DFT results

At the r²SCAN level, an interstitial K atom in cubic BN (boron nitride) in F-43m, #216 (remark: the guest may have taken a host atom's site; this charge state isn't settled) shows a shortest K–N bond length, q = -2 of 2.01 Å.

At the r²SCAN level, an O atom (bonded to 3 Zn; to 1 In and 3 Zn without the defect; 3.41 Å from the defect) at interstitial H (charge -1; as a hydroxyl; nearest metals In at 2.2 Å, Zn at 2.3 Å, Zn at 2.3 Å, Zn at 2.5 Å and Zn at 2.8 Å) in a-InZnO (In:Zn = 1:1) (remark: not checked against measurements; a learned potential made the glass; it may ionize in a larger cell; metals trap two of the electrons, and in HSE06 such forms are almost never as stable as charge +1; without the cell's charged background, about 0.2 eV higher per unit of positive charge; with the core hole its sign may differ) shows an initial-state O 1s core-level binding energy shift relative to the O average in the defect-free film of -0.25 eV and a defect-induced initial-state shift in the O 1s binding energy of the same atom of -0.33 eV.